{"compound": "B8FeMo6V", "space_group": "Cm", "method": "BEEF-vdW", "remark": "doubtful: it includes the strain energy of another functional's geometry", "energy of mixing from VMo3B4 and FeMo3B4 in the Pm structure [meV/atom]": 1.743}